r2SCAN+rVV10 run on C6H4Br2O2Se (Pc) (remark: doubtful: it includes the strain energy of another functional's geometry) finished: formation energy from the elements = -0.14 eV/atom
PBEsol run on Hg2Sn2STe3 (Pmmm) finished: formation energy from the elements = -0.21 eV/atom
rVV10 run on Zr2NbPtS8 (Imm2) finished: formation energy from the elements = -1.08 eV/atom
PBEsol run on Mn3Ag2 (I4/mmm) (remark: doubtful) finished: formation energy from the elements = 0.22 eV/atom
r2SCAN run on Bi2Al3P3S3 (Pmm2) finished: formation energy from the elements = -0.43 eV/atom
mBEEF run on ScHf3C2O2 (P3m1) finished: formation energy from the elements = -1.90 eV/atom
SCAN run on NiAs-type IrSn (remark: doubtful: it includes the strain energy of another functional's geometry) finished: formation energy from the elements = -0.25 eV/atom
PET-OMat-S (machine-learned potential) run on LaRuC2 (P41) finished: formation energy from the elements = -0.21 eV/atom
LDA run on TaPCl (Cm) (remark: doubtful: it includes the strain energy of another functional's geometry) finished: formation energy from the elements = -0.76 eV/atom
SCAN+rVV10 run on EuLiP (P63/mmc) finished: formation energy from the elements = -1.18 eV/atom
TM run on TaPt6Sn (P4/mmm) finished: formation energy from the elements = -0.56 eV/atom
PBEsol run on Zn10SeSTe8 (C222) finished: formation energy from the elements = -0.44 eV/atom
r2SCAN run on MgHg2ZnSe4 (Ama2) (remark: doubtful: it includes the strain energy of another functional's geometry) finished: formation energy from the elements = -0.67 eV/atom
PBEsol run on Pb3SnS3Se (R3m) finished: formation energy from the elements = -0.52 eV/atom
PET-OMAD-S (machine-learned potential) run on Pd5Zn (P4/mmm) finished: formation energy from the elements = -0.22 eV/atom
PET-OMat-S (machine-learned potential) run on Ru4RhNi (P3m1) finished: formation energy from the elements = 0.06 eV/atom